DFT results

According to HSE06, CdMn$_2$Br$_6$ (space group C2/m, No. 12) has a calculated direct band gap of 4.03 eV.
According to r2SCAN+U+rVV10, KCaMnCl6 (space group C2/c) has a 300 K effective density of valence-band states N$_V$ of 3.9e+20 cm⁻³, a ΔE to next VB (same spin) of 0.00 eV and an energy offset to the valence-band maximum of the other spin channel of 0.54 eV.
At the r2SCAN+rVV10 level, Ca$_3$P$_2$ (space group C2/m, No. 12) shows a C46 of -0.8 GPa.
According to r2SCAN+U, BiFeVO$_5$ (space group P$\bar{1}$, No. 2) has a pressure derivative of the band gap of -42.8 meV/GPa, a calculated bandgap volume deformation potential α$_V$ of 2.36 eV, a calculated a$_V$ (lowest direct gap) of 1.65 eV, a volume dependence of the magnetic moment, ∂ln m/∂ln V of 0.02 and a bulk modulus of elasticity of 55.2 GPa.
According to r2SCAN, CaHfTi2O7 (space group P-1) has an enthalpy of formation of -3.52 eV/atom.
According to r2SCAN, Ba2GaGe3 (space group Fmmm) has a Ba 5p PDOS per atom integrated over occupied states of 6.0, a barycentre of the filled part of the Ba 5p band referenced to the Fermi energy of -13.80 eV, a Ga 4s PDOS per atom integrated over occupied states of 1.2, a barycentre of the filled part of the Ga 4s band referenced to the Fermi energy of -7.07 eV, a Ga 4p PDOS per atom integrated over occupied states of 2.5 and a barycentre of the filled part of the Ga 4p band referenced to the Fermi energy of -3.39 eV.
At the r2SCAN level, MoPt$_2$Cu (space group P4/mmm, No. 123) shows a reflectance at 450 nm of 65 %, a reflectance at 550 nm of 59 %, a reflectance at 633 nm of 59 % and a reflectance at 650 nm of 59 %.
According to r2SCAN+rVV10 shifted to the HSE06 gap, KEuPSe$_4$ (space group Pnma, No. 62) has a refractive index n$_a$ at 589 nm of 2.30, a n$_b$(589 nm) of 2.13 and a refractive index for 589 nm light polarised parallel to the c-axis of 2.29.
At the r2SCAN+rVV10 shifted to the HSE06 gap level, ZnIn$_2$TeSe$_3$ (space group P1, No. 1) shows a refractive index at 589 nm at 41° to the c axis of 3.05, a 589 nm refractive index along an indicatrix axis inclined at 37° to a of 3.07 and a refractive index for 589 nm light polarised at an angle of 24° to the b-axis of 3.12.
At the r2SCAN+U level, GdBi$_3$Cr$_4$O$_{12}$ (space group Pm, No. 6) shows a volume of 11.6 Å³/atom.
At the r2SCAN level, Y4Mg3Cu2 (space group C2/m) shows an ε$_2$^inter(3 eV) of 10 and an ε$_2$^inter(5 eV) of 3.9.
According to r2SCAN, CoMn2S4 (space group Fd-3m) has a Co-3d N(E$_F$) per eV per Co atom of 0.79, a Mn-3d N(E$_F$) per eV per Mn atom of 0.27 and a S-3p N(E$_F$) per eV per S atom of 0.22.
At the r2SCAN level, Pd₃CeCs₂F₁₂ (space group #166) shows a Cs 5p PDOS per atom integrated over occupied states of 6.0, a Cs 5p-band center vs. VBM (occupied states) of -6.42 eV, a Ce 5d PDOS per atom integrated over occupied states of 1.2, a Ce 5d-band center vs. VBM (occupied states) of -3.61 eV, a Ce 4f PDOS per atom integrated over occupied states of 0.8 and a Ce 4f-band center vs. VBM (occupied states) of -2.63 eV.
According to r2SCAN with spin–orbit coupling, Ca$_2$HgF$_6$ (space group Immm, No. 71) has a valence-band spin-splitting energy of 0.00 meV, a VB spin-splitting coefficient α of 0.00 eV Å, a conduction-band spin splitting of 0.00 meV and a linear spin-splitting coefficient of the conduction band of 0.00 eV Å.
According to r2SCAN, SrSnSiO5 (space group C2/c) has a Sn 5s PDOS per atom integrated over occupied states of 0.6, a Sn 5s-band center vs. VBM (occupied states) of -6.77 eV, a Sn 5p PDOS per atom integrated over occupied states of 0.9, a Sn 5p-band center vs. VBM (occupied states) of -4.09 eV, a Si 3p PDOS per atom integrated over occupied states of 0.9 and a Si 3p-band center vs. VBM (occupied states) of -3.77 eV.
At the r2SCAN level, MgRh$_4$Se$_8$ (space group F$\bar{4}$3m, No. 216) shows an average Bader charge of Mg of 1.62 e, an average Bader charge of Rh of 0.36 e and an average Bader charge of Se of -0.38 e.
At the r2SCAN level, Li$_4$CdO$_3$ (space group R$\bar{3}$m, No. 166) shows an electron effective mass in the ab plane of 0.57 mₑ and an electron effective mass m$_e$* along the c direction of 0.85 mₑ.
At the r2SCAN+rVV10 level, CsPbNpTe$_3$ (space group P2$_1$/m, No. 11) shows an electron band mass of 0.36 mₑ.
At the r2SCAN level, Ca$_2$AlO$_3$F (space group P4/nmm, No. 129) shows a bulk/shear modulus ratio of 1.87, a longitudinal wave velocity of 8.06 km s⁻¹, a sound velocity v$_T$ (shear mode) of 4.51 km s⁻¹, a v$_m$ of 5.02 km s⁻¹, a Debye temperature of 659 K and an amorphous limit of the lattice thermal conductivity of 1.9 W m-1 K-1.
According to r2SCAN+U, AcAl$_2$CrO$_6$ (space group C2/c, No. 15) has an enthalpy of formation of -3.25 eV/atom.
According to r2SCAN, Ba2ScO3Cl (space group P4/nmm) has a bulk/shear modulus ratio of 1.82, a longitudinal wave velocity of 4.94 km s⁻¹, a sound velocity v$_T$ (shear mode) of 2.78 km s⁻¹, a v$_m$ of 3.09 km s⁻¹, a Debye temperature of 347 K and an amorphous limit of the lattice thermal conductivity of 0.83 W m-1 K-1.
According to r2SCAN, SrPt8P2 (space group C2/m) has a ρλ figure of merit along the worst transport axis of 26.9 ×10⁻¹⁶ Ω m².
According to r2SCAN, Ta$_4$Mn$_3$Ru (space group Pmmm, No. 47) has a volume of 14.5 Å³/atom.
According to r2SCAN+rVV10, C$_{18}$H$_{24}$CuN$_2$O$_{12}$ (space group P$\bar{1}$, No. 2) has a NN H–O separation of 0.97 angstrom, a NN N–H separation of 1.07 angstrom, a NN H–C separation of 1.08 angstrom, a NN C–O separation of 1.26 angstrom, a nearest-neighbour C–C distance of 1.35 angstrom and a NN Cu–O separation of 1.93 angstrom.
At the r2SCAN level, ZrRuPt$_2$ (space group P4/mmm, No. 123) shows an average Bader charge of Zr of 1.82 e, an average Bader charge of Ru of -0.23 e and an average Bader charge of Pt of -0.80 e.
At the r2SCAN level, CuAl2Se4 (space group P-42m) shows a Re ε$_r$ at 633 nm wavelength of 3.4 and an imaginary part of the dielectric constant at a wavelength of 633 nm of 1.6.
At the HSE06 level, Sr2CaBiP (space group P4/mmm) shows a calculated electronic band gap of 0.31 eV.
According to r2SCAN+rVV10, Rb3Ac3NpS8 (space group R-3m) has an average Bader volume of Rb of 29.0 Å^3, an average Bader volume of Ac of 25.5 Å^3, an average Bader volume of Np of 19.6 Å^3 and an average Bader volume of S of 36.6 Å^3.
According to r2SCAN, ScHf$_5$Zn$_6$ (space group Immm, No. 71) has a volume of 17.7 Å³/atom.
At the r2SCAN level, Sb$_7$O$_5$F$_{11}$ (space group C2, No. 5) shows a r2SCAN gap without SOC of 4.31 eV.
At the r2SCAN shifted to the HSE06 gap with spin–orbit coupling level, Ca$_2$AgBiSe$_4$ (space group P2/m, No. 10) shows a calculated offset of the absorption onset above the band gap of 0.17 eV, a direct optical absorption onset E$_{onset}$ at 10 μm⁻¹ of 2.27 eV, an α$_{dir}$(589 nm) of 6.6 per μm and an ideal solar cell efficiency η (thickness L = 0.5 μm, direct absorption) of 27.0 %.
At the r2SCAN with spin–orbit coupling level, C$_{40}$H$_{26}$K$_2$O$_8$ (space group C2/c, No. 15) shows a r2SCAN gap with SOC of 2.74 eV.